[r2SCAN] RhMnTiHf (P4mm): calculated band gap = 0.0 eV
[r2SCAN+U] VGaF4 (C2/c): calculated band gap = 1.6 eV
[HSE06] C6H10N4 (P21/c): calculated band gap = 3.8 eV
[HSE06] InS (C2/m): calculated band gap = 1.8 eV; vs observed: InS (orthorhombic, Pnnm): band gap = 1.9 eV
[HSE06] PtSbTe (Pmn21): calculated band gap = 0.0 eV
[r2SCAN] Cs2GeF4 (P21/m): calculated band gap = 5.1 eV
[HSE06] AcRa2SbO6 (R-3): calculated band gap = 5.0 eV
[r2SCAN+rVV10] ordered Rb0.5Li0.5PbCl3 (R3): calculated band gap = 3.7 eV
[r2SCAN] Ga2Ni4Ti3 (P-3m1): calculated band gap = 0.0 eV
[HSE06] CoCs2S2 (Ibam): calculated band gap = 3.4 eV
[HSE06] MgMnSb (Pnma): calculated band gap = 0.0 eV
[HSE06] KAuBr4 (P21/c): calculated band gap = 1.7 eV
[HSE06] UThNa2N4 (P2/m): calculated band gap = 2.3 eV
[HSE06] Ge3F8 (P21/c): calculated band gap = 5.9 eV
[HSE06] Ca4GeBi (C2/c): calculated band gap = 0.0 eV
[r2SCAN+rVV10] FeLuBr (P-3m1): calculated band gap = 0.0 eV